HfPt2Cu(001) (Pmmn, No. 59), 9.6 Å thick film | BEEF-vdW | workfunction 5.06 eV
Sc3RhGaAl2Sn2, (010) film, about 12 Å thick ({10-10} on the underlying hexagonal axes), with Zr for the outermost Sc | r²SCAN | workfunction 3.76 eV
HfPtSi2(010) (Pmn2_1, No. 31), 17.1 Å thick film | LDA | workfunction 4.09 eV
OsTlOCl4, substitutional arsenic on the oxygen site in a sheet, substitution level 1/4 | r²SCAN+SOC | workfunction 6.59 eV
Ca3Mg4(0001) (P6_3/m, No. 176), 8.2 Å thick film | rMS-RPBEl | workfunction 3.17 eV
BaRuIrGe2(100) (I-4m2, No. 119), 17.1 Å thick film | vdW-DF2 | workfunction 3.53 eV
Ta7Cr6(10-11) (R-3m, No. 166), 4.2 Å thick film | N12 | workfunction 3.59 eV
Sc2HfZn6(10-10) (P6/mmm, No. 191), 19.3 Å thick film | PBEsol | workfunction 4.23 eV
MnVSb2O8 (Cmmm), (100) surface, 9.7 Å film | r²SCAN | workfunction 5.82 eV
ZrIr6Al5(010) (Cmmm, No. 65), 6.3 Å thick film | r²SCAN | workfunction 5.04 eV
Ni6Cu5Al (Immm), (001) surface, 16.0 Å film | vdW-DF2 | workfunction 5.18 eV
TaWCN (P-6m2), (11-20) surface, 7.3 Å film | HISS | workfunction 4.85 eV
Au2Cu(001) (I4/mmm, No. 139), 17.2 Å thick film | LDA | workfunction 5.37 eV
Ti4Al(100) (Imma, No. 74), 8.8 Å thick film | rev-vdW-DF2 | workfunction 4.16 eV
NbMo3S8 (Cm, No. 8), 2D sheet, 1-layer slab | HSE06+D3(BJ) | workfunction 6.16 eV
YZr5Zn6(001) (Immm, No. 71), 21.2 Å thick film | HISS | workfunction 4.24 eV
SrLaAu3(001) (Cmcm, No. 63), 6.9 Å thick film | PBEsol | workfunction 3.25 eV
TaSSe (R3m, No. 160), 2D sheet, 1-layer slab | r²SCAN+D3(BJ) (remark: doubtful) | workfunction 5.85 eV
Ag8In(100) (I4/mmm, No. 139), 8.7 Å thick film | HSEsol | workfunction 4.24 eV
Nb2Ir2In(100) (P4/mbm, No. 127), 11.5 Å thick film | BEEF-vdW | workfunction 4.40 eV
TaRh2Al(100) (I4/mmm, No. 139), 10.1 Å thick film | r²SCAN | workfunction 4.67 eV
SrPt2Ge(10-10) (P6_3/mmc, No. 194), 7.5 Å thick film | PBEsol | workfunction 3.74 eV
Mn2AlO6, (10-10)-oriented slab, roughly 8 angstroms thick, using the ordered phase's crystallographic axes | LDA | workfunction 6.24 eV
Mg2ScSn3, (100)-oriented slab, approximately 9 Å in thickness, {110}-oriented in the parent tetragonal frame, indium in place of the outermost magnesium | r²SCAN | workfunction 4.02 eV
Hf3NiGe2 (Pnma), (100) surface, 10.6 Å film | r²SCAN | workfunction 4.26 eV
Sc2HfIr3(110) (P4/mmm, No. 123), 6.6 Å thick film | r²SCAN | workfunction 4.31 eV
Zr2Zn3 (P4/mbm), (100) surface, 12.9 Å film | r²SCAN+D3(BJ)-ATM | workfunction 3.28 eV
Ti4Ag3(110) (I4/mmm, No. 139), 10.2 Å thick film | r²SCAN+rVV10 | workfunction 3.97 eV
MnSn(10-11) (P6/mmm, No. 191), 10.6 Å thick film | HSE06 | workfunction 4.36 eV
ScHfZn2, (110)-oriented slab, roughly 9 Å in thickness, outermost Hf sites occupied by Zr | PBEsol | workfunction 3.94 eV
NbRhPtCu(100) (I-4m2, No. 119), 7.8 Å thick film | r²SCAN | workfunction 4.64 eV
Zr2O(001) (P4_2/mnm, No. 136), 9.8 Å thick film | HSE06 | workfunction 3.24 eV